At the DFT-LDA level, antipolar orthorhombic Pbca HfO2 with 3.12% uncompensated O vacancies on the O sites (in-plane lattice fixed to that of the (001)-oriented polar phase under +2% biaxial strain, own lowest-energy orientation, Hf32O62 supercell) (remark: not checked against measurements) shows a shortest lattice parameter of the pseudocubic cell of 4.862 Å, a pseudocubic lattice parameter bpc, with apc ≤ bpc ≤ cpc of 5.073 Å and a longest pseudocubic lattice constant of 5.286 Å. According to r²SCAN+rVV10, barium and molybdenum co-doped HfO2, antipolar orthorhombic phase (Pbca), at 3.12% and 3.12% of cation sites, respectively (no applied stress, one SQS realization with cell contents Hf30BaMoO64) (remark: not checked against measurements) has a shortest lattice parameter of the pseudocubic cell of 5.013 Å, a pseudocubic lattice parameter bpc, with apc ≤ bpc ≤ cpc of 5.070 Å and a longest pseudocubic lattice constant of 5.235 Å. At the r2SCAN meta-GGA level, magnesium and tantalum co-doped Hf0.5Zr0.5O2, antipolar orthorhombic phase (Pbca), at 3.12% and 6.25% of cation sites, respectively (no applied stress, one SQS realization with cell contents Zr15Hf14Ta2MgO64) (remark: not checked against measurements) shows a shortest lattice parameter of the pseudocubic cell of 5.013 Å, a pseudocubic lattice parameter bpc, with apc ≤ bpc ≤ cpc of 5.070 Å and a longest pseudocubic lattice constant of 5.237 Å. According to DFT-LDA, La-doped polar orthorhombic ZrO2 (Pca2₁) with La on 6.25% of cation sites and charge-compensating vacancies on 1.56% of O sites (epitaxially strained to the (001) plane of the polar phase at +3% biaxial strain, in its own lowest-energy orientation, single Zr30La2O63 SQS) (remark: not checked against measurements) has a shortest lattice parameter of the pseudocubic cell of 4.941 Å, a pseudocubic lattice parameter bpc, with apc ≤ bpc ≤ cpc of 5.193 Å and a longest pseudocubic lattice constant of 5.396 Å. According to r²SCAN+rVV10, magnesium and tantalum co-doped ZrO2, antipolar orthorhombic phase (Pbca), at 6.25% and 12.5% of cation sites, respectively (no applied stress, one SQS realization with cell contents Zr26Ta4Mg2O64) (remark: not checked against measurements) has a shortest lattice parameter of the pseudocubic cell of 5.004 Å, a pseudocubic lattice parameter bpc, with apc ≤ bpc ≤ cpc of 5.059 Å and a longest pseudocubic lattice constant of 5.230 Å. According to DFT-LDA, monoclinic (P21/c) ZrO2 with Ba on 6.25% of the cation sites and Ta on 12.5% of the cation sites (stress-free, one quasi-random Zr26Ta4Ba2O64 cell) (remark: not checked against measurements) has a shortest lattice parameter of the pseudocubic cell of 5.124 Å, a pseudocubic lattice parameter bpc, with apc ≤ bpc ≤ cpc of 5.199 Å and a longest pseudocubic lattice constant of 5.244 Å. According to r2SCAN meta-GGA, Be-doped polar orthorhombic Hf0.5Zr0.5O2 (Pca2₁) with Be on 3.12% of cation sites and charge-compensating vacancies on 1.56% of O sites (epitaxially strained to the (001) plane of the polar phase at 0% biaxial strain, in its own lowest-energy orientation, single Zr16Hf15BeO63 SQS) (remark: not checked against measurements) has a shortest lattice parameter of the pseudocubic cell of 5.049 Å, a pseudocubic lattice parameter bpc, with apc ≤ bpc ≤ cpc of 5.096 Å and a longest pseudocubic lattice constant of 5.261 Å. According to r²SCAN+rVV10, the tetragonal polymorph of HfO2 (P42/nmc) with 3.12% of its cation sites taken by Ca and 3.12% by W (no applied stress, one SQS realization with cell contents Hf30CaWO64) (remark: not checked against measurements) has a shortest lattice parameter of the pseudocubic cell of 5.061 Å, a pseudocubic lattice parameter bpc, with apc ≤ bpc ≤ cpc of 5.062 Å and a longest pseudocubic lattice constant of 5.178 Å. According to r2SCAN meta-GGA, Y-doped m-ZrO2 (P21/c), 12.5 cat% Y, with 3.12% compensating O vacancies (epitaxially strained to the (001) plane of the polar phase at -2% biaxial strain, in its own lowest-energy orientation, single Zr28Y4O62 SQS) (remark: not checked against measurements) has a shortest lattice parameter of the pseudocubic cell of 5.010 Å, a pseudocubic lattice parameter bpc, with apc ≤ bpc ≤ cpc of 5.192 Å and a longest pseudocubic lattice constant of 5.431 Å. According to r²SCAN+rVV10, barium and tungsten co-doped Hf0.5Zr0.5O2, antipolar orthorhombic phase (Pbca), at 3.12% and 3.12% of cation sites, respectively (no applied stress, one SQS realization with cell contents Hf15Zr15BaWO64) (remark: not checked against measurements) has a shortest lattice parameter of the pseudocubic cell of 5.033 Å, a pseudocubic lattice parameter bpc, with apc ≤ bpc ≤ cpc of 5.087 Å and a longest pseudocubic lattice constant of 5.253 Å. At the DFT-LDA level, the tetragonal polymorph of Hf0.5Zr0.5O2 (P42/nmc) with 3.12% of its cation sites taken by Ge and 3.12% by Ce (no applied stress, one SQS realization with cell contents Hf15Zr15GeCeO64) (remark: not checked against measurements) shows a shortest lattice parameter of the pseudocubic cell of 5.024 Å, a pseudocubic lattice parameter bpc, with apc ≤ bpc ≤ cpc of 5.037 Å and a longest pseudocubic lattice constant of 5.094 Å. According to DFT (PBEsol), antipolar orthorhombic (Pbca) HfO2 with Sc on 6.25% of the cation sites and P on 6.25% of the cation sites (stress-free, one quasi-random Hf28Sc2P2O64 cell) (remark: not checked against measurements) has a shortest lattice parameter of the pseudocubic cell of 5.014 Å, a pseudocubic lattice parameter bpc, with apc ≤ bpc ≤ cpc of 5.063 Å and a longest pseudocubic lattice constant of 5.190 Å. According to DFT-LDA, antipolar orthorhombic (Pbca) HfO2 with Ca on 6.25% of the cation sites and compensating vacancies on 3.12% of the O sites (clamped to the polar phase's (111) plane at -2% biaxial strain, in its own lowest orientation, one quasi-random Hf30Ca2O62 cell) (remark: not checked against measurements) has a shortest lattice parameter of the pseudocubic cell of 4.933 Å, a pseudocubic lattice parameter bpc, with apc ≤ bpc ≤ cpc of 5.019 Å and a longest pseudocubic lattice constant of 5.158 Å. At the r²SCAN+rVV10 level, Ti-doped antipolar orthorhombic Pbca Hf0.5Zr0.5O2 with 12.5% of the cation sites occupied by Ti (epitaxially strained to the (001) plane of the polar phase at 0% biaxial strain, in its own lowest-energy orientation, single Hf14Zr14Ti4O64 SQS) (remark: not checked against measurements) shows a shortest lattice parameter of the pseudocubic cell of 4.971 Å, a pseudocubic lattice parameter bpc, with apc ≤ bpc ≤ cpc of 4.996 Å and a longest pseudocubic lattice constant of 5.236 Å. According to r²SCAN+rVV10, antipolar orthorhombic (Pbca) HfO2 with N on 3.12% of the anion sites and compensating vacancies on 1.56% of the O sites (clamped to the polar phase's (001) plane at 0% biaxial strain, in its own lowest orientation, Hf32O61N2 cell) (remark: not checked against measurements) has a shortest lattice parameter of the pseudocubic cell of 5.020 Å, a pseudocubic lattice parameter bpc, with apc ≤ bpc ≤ cpc of 5.057 Å and a longest pseudocubic lattice constant of 5.227 Å. According to DFT (PBEsol), La-substituted Pbca HfO2 (antipolar orthorhombic), La/(all cations) = 6.25%, compensating O vacancy site fraction = 1.56% (epitaxially strained to the (001) plane of the polar phase at -3% biaxial strain, in its own lowest-energy orientation, single Hf30La2O63 SQS) (remark: not checked against measurements) has a shortest lattice parameter of the pseudocubic cell of 4.892 Å, a pseudocubic lattice parameter bpc, with apc ≤ bpc ≤ cpc of 5.101 Å and a longest pseudocubic lattice constant of 5.296 Å. According to DFT-LDA, Al-doped m-ZrO2 (P21/c), 12.5 cat% Al, with 3.12% compensating O vacancies (epitaxially strained to the (001) plane of the polar phase at -2% biaxial strain, in its own lowest-energy orientation, single Zr28Al4O62 SQS) (remark: not checked against measurements) has a shortest lattice parameter of the pseudocubic cell of 4.884 Å, a pseudocubic lattice parameter bpc, with apc ≤ bpc ≤ cpc of 5.066 Å and a longest pseudocubic lattice constant of 5.265 Å. At the r²SCAN+rVV10 level, tetragonal (P42/nmc) HfO2 with Mg on 6.25% of the cation sites and compensating vacancies on 3.12% of the O sites (clamped to the polar phase's (001) plane at -2% biaxial strain, in its own lowest orientation, one quasi-random Hf30Mg2O62 cell) (remark: not checked against measurements; the tetragonal cell is distorted, and is tetragonal only on average) shows a shortest lattice parameter of the pseudocubic cell of 4.923 Å, a pseudocubic lattice parameter bpc, with apc ≤ bpc ≤ cpc of 5.100 Å and a longest pseudocubic lattice constant of 5.160 Å. According to r2SCAN meta-GGA, Pbcn-phase HfO2 with Ce substituting 12.5% of the cations (epitaxially strained to the (001) plane of the polar phase at -2% biaxial strain, in its own lowest-energy orientation, single Hf28Ce4O64 SQS) (remark: not checked against measurements) has a shortest lattice parameter of the pseudocubic cell of 4.983 Å, a pseudocubic lattice parameter bpc, with apc ≤ bpc ≤ cpc of 5.183 Å and a longest pseudocubic lattice constant of 5.743 Å. At the r²SCAN+rVV10 level, aluminum and vanadium co-doped HfO2, antipolar orthorhombic phase (Pbca), at 3.12% and 3.12% of cation sites, respectively (no applied stress, one SQS realization with cell contents Hf30AlVO64) (remark: not checked against measurements) shows a shortest lattice parameter of the pseudocubic cell of 4.973 Å, a pseudocubic lattice parameter bpc, with apc ≤ bpc ≤ cpc of 5.031 Å and a longest pseudocubic lattice constant of 5.193 Å. At the r2SCAN meta-GGA level, Mg-substituted Pbca Hf0.5Zr0.5O2 (antipolar orthorhombic), Mg/(all cations) = 6.25%, compensating O vacancy site fraction = 3.12% (epitaxially strained to the (111) plane of the polar phase at 0% biaxial strain, in its own lowest-energy orientation, single Hf15Zr15Mg2O62 SQS) (remark: not checked against measurements) shows a shortest lattice parameter of the pseudocubic cell of 5.028 Å, a pseudocubic lattice parameter bpc, with apc ≤ bpc ≤ cpc of 5.101 Å and a longest pseudocubic lattice constant of 5.228 Å. According to r2SCAN meta-GGA, Gd-doped polar orthorhombic Hf0.5Zr0.5O2 (Pca2₁) with Gd on 12.5% of cation sites and charge-compensating vacancies on 3.12% of O sites (epitaxially strained to the (111) plane of the polar phase at +2% biaxial strain, in its own lowest-energy orientation, single Hf14Zr14Gd4O62 SQS) (remark: not checked against measurements; the best-oriented polar phase is strongly distorted) has a shortest lattice parameter of the pseudocubic cell of 5.147 Å, a pseudocubic lattice parameter bpc, with apc ≤ bpc ≤ cpc of 5.174 Å and a longest pseudocubic lattice constant of 5.311 Å. According to DFT (PBEsol), charge-compensated Gd-doped tetragonal HfO2 (P42/nmc) with Gd on 12.5% of cation sites and vacancies on 3.12% of O sites (epitaxially strained to the (111) plane of the polar phase at 0% biaxial strain, in its own lowest-energy orientation, single Hf28Gd4O62 SQS) (remark: not checked against measurements; the tetragonal cell is distorted, and is tetragonal only on average) has a shortest lattice parameter of the pseudocubic cell of 5.122 Å, a pseudocubic lattice parameter bpc, with apc ≤ bpc ≤ cpc of 5.124 Å and a longest pseudocubic lattice constant of 5.126 Å. At the DFT (PBEsol) level, antipolar orthorhombic (Pbca) Hf0.5Zr0.5O2 (clamped to the polar phase's (101) plane at +1% biaxial strain, in its own lowest orientation, one quasi-random Hf16Zr16O64 cell) (remark: not checked against measurements) shows a shortest lattice parameter of the pseudocubic cell of 5.028 Å, a pseudocubic lattice parameter bpc, with apc ≤ bpc ≤ cpc of 5.085 Å and a longest pseudocubic lattice constant of 5.254 Å.